Simulation summary

1. Al at the grain boundary of a Σ7 (321)[-111] symmetric tilt bicrystal of fcc Ir, substituting for Ir, 1.21 solute atoms per nm²: LAK + Landauer transport (remark: the same calculation in r2SCAN missed its lab check on pure metals' clean boundaries; may not be converged) specific resistance added to the clean boundary's 0.019 fΩ m², specific resistance 0.835 fΩ m², mean electron reflection probability 62.2 %, Landauer conductance per area 0.7448 ×10¹⁵ S/m²
2. reaction Ru(EtCp)(dmpd)* → Ru(CH3C(CH)CHC(CH2)CH3)(EtCp)* + H* on Ru(10-15) precovered with 5.9 O per nm², 1.69 nm² cell, dmpd: 2,4-dimethylpentadienyl: r2SCAN+rVV10//rev-vdW-DF2 (remark: the same calculation in rev-vdW-DF2 missed its lab check on clean surfaces' barriers; the layer rearranges into a higher form than its reference, and a lower one may exist; the search may have missed a lower arrangement of the layer) activation barrier from the adsorbed reactant 0.55 eV, energy of the transition state relative to the gas-phase reactant -2.93 eV, energy of the transition state less that on the clean surface, both relative to the gas 1.42 eV
3. gaseous WBr2Cl3: ωB97M-V//ωB97X-D3(BJ) ground-state spin multiplicity 2
4. HfC (Fm-3m), dissolved Mn, rich limits set by the pure elements or spontaneous vacancies, ignoring other compounds: optB86b-vdW on r2SCAN geometries (remark: not checked against measurements) equilibrium activation energy of diffusion as an interstitial, from its most stable site (Hf-rich) 4.47 eV, equilibrium activation energy of diffusion as an interstitial, from its most stable site (C-rich) 5.89 eV
5. a-InGaZnO (In:Ga:Zn = 2:1:1), In atom (neighbours O at 2.08, 2.13, 2.32, 2.37 and 2.49 Å; H at 1.77 Å; nearest metal In at 3.27 Å; 1.77 Å from the defect) at an O vacancy with one H 2.6 Å away (charge -1; as H on metal; the missing O was bonded to 3 In; the metals nearest to the vacant site are In at 1.7 Å, In at 1.8 Å, In at 2.3 Å, In at 3.1 Å and Ga at 3.4 Å): HSE06 ΔSCF on r2SCAN geometries (remark: not checked against measurements; a learned potential made the glass; it may ionize in a larger cell; metals trap two of the electrons, and in HSE06 such forms are almost never as stable as charge +1; without the cell's charged background, about 0.2 eV higher per unit of positive charge) core-level In 3d binding-energy shift (relative to its element's mean in the defect-free film) -0.21 eV
6. interstitial O near the interface of amorphous HfO2 on monolayer MoS2, 0.1 Å into the monolayer MoS2 from interface 1, bonded to 1 S at charge 0, bonded to 1 H + 1 Hf at charge -2: HSE06+D3(BJ) (remark: one site in one model; a metastable level; the defect moves or rebonds away from this site; this method missed its lab check; includes rebonding) mass-weighted displacement ΔQ between the charge states (-1/-2) 9.4 amu^½ Å
7. gaseous MoF4(OH), name: tetrafluoro(hydroxo)molybdenum: binary-encounter-Bethe (BEB) theory on G0W0 levels//ωB97X-D3(BJ) (remark: not checked against measurements) total electron-impact ionization cross section at 100 eV 10.8 Å², total electron-impact ionization cross section at 200 eV 9.84 Å², total electron-impact ionization cross section at 500 eV 6.48 Å², total electron-impact ionization cross section at 1000 eV 4.12 Å²
8. TiSi2 (P6_222), C40 structure, in shear on (0001) along [-12-10], other stresses relaxed: RPBE (remark: past the first instability in r2SCAN) true shear stress (at 26.7% shear strain) 15.1 GPa, true shear stress (at 28% shear strain) 15.0 GPa, true shear stress (at 28.9% shear strain) 14.7 GPa, true shear stress (at 29.8% shear strain) 14.3 GPa, true shear stress (at 31.5% shear strain) 13.7 GPa
9. cyclo[CH2CH2CH2CH2CH2CH2]* on Pt(111): detailed balance with unit sticking on optB88-vdW//rev-vdW-DF2 (remark: the same calculation in rev-vdW-DF2 missed its lab check on binding energies) log10 of the desorption rate constant in s⁻¹ (200 °C) 6.3, log10 of the desorption rate constant in s⁻¹ (300 °C) 7.9, log10 of the desorption rate constant in s⁻¹ (400 °C) 9.0
10. SiO2(101) (α-cristobalite, 4.9 single silanols/nm²), band of the O-H stretch of hydrogen-bonded OH bonded to Si (one mode per cell) at the reacting site after the step In-O-H* + HfCl4 → In-O-HfCl3* + HCl (earlier: InMe3 binds at O-H and loses Me as CH4, then H2O replaces the grafted group's Me with OH, releasing CH4 (twice)), 1.6 nm² cell: DFT (PBEsol) (remark: such values missed their lab check in r2SCAN+rVV10; another conformer than in r2SCAN+rVV10; the product may have lower forms) harmonic wavenumber 2906 cm-1
11. pristine monoclinic ZrO2(-111), intact adsorbed HBr, coverage 0.75 per nm²: r2SCAN on r2SCAN+rVV10 geometries (remark: at best metastable, as a reacted form is lower) shift of the vacuum level by the adsorbate (relative to the adsorbate-free surface) -0.29 eV
12. the reaction PtCl2(CO)2* → PtCl(CO)2* + Cl* on Si-terminated PtSi(011) (axes b < a < c) precovered with 5.7 I per nm², 1.58 nm² cell: harmonic transition-state theory on r2SCAN+rVV10//rev-vdW-DF2 (remark: the same calculation in rev-vdW-DF2 missed its lab check on clean surfaces' barriers; the barrier may be far too high, as the top wasn't joined to the reactant; any barrier to entering the layer is left out; no saddle, as the path falls straight to the products; may be too fast, as any rise to the separated fragments isn't counted) log10 of the reaction probability per collision from the gas (300 °C, if the layer doesn't block it) -5.7
13. Ni3Sn4 (C2/m), Ni3Sn4-type structure, axes b < c < a, β = 105°, in shear on (001) along [010], other stresses relaxed: r2SCAN meta-GGA strain energy (at 17% shear strain) 97.3 meV/atom, strain energy (at 17.5% shear strain) 102.6 meV/atom, strain energy (at 17.9% shear strain) 107.3 meV/atom, strain energy (at 18.4% shear strain) 110.7 meV/atom, strain energy (at 19.2% shear strain) 114.2 meV/atom, strain energy (at 21% shear strain) 119.8 meV/atom
14. the reactant complex of the gas-phase protolysis ZrCl4 + CH3C(O)OH → Zr(CH3C(O)O)Cl3 + HCl, singlet: r2SCAN-D4//ωB97X-D3(BJ) (remark: not checked against measurements) enthalpy at 298 K relative to the separated reactants -85.2 kJ/mol
15. amorphous In-Zn oxide (In:Zn = 1:2), O atom (bonded to 2 In and 2 Zn; 2.76 Å from the defect) at interstitial H (charge +1; as a hydroxyl; nearest metals Zn at 2.2 Å, In at 2.5 Å, In at 2.7 Å, Zn at 2.8 Å and Zn at 2.9 Å): LAK on r2SCAN geometries (remark: such values missed their lab check; a learned potential made the glass) quadrupole coupling C_Q of ¹⁷O 2.73 MHz
16. hydroxyl-covered monoclinic HfO2(001) with a bridging OH density of 7.6 × 10¹⁴ cm⁻², Cl atom (in Cl5Si2; bonded to Si, and to Hf of the surface; accepting an H bond from O) of the adsorbed product of the step O-H* + Si2Cl6 → O-Si(SiCl3)Cl2* + HCl (SiCl3 = trichlorosilyl), coverage 0.95 per nm²: PBEsol ΔSCF on r2SCAN+rVV10 geometries (remark: not checked against measurements; the product may have lower forms) core-level Cl 2p3/2 binding-energy shift (relative to Cl bonded to Si in gaseous Si2Cl6) -2.49 eV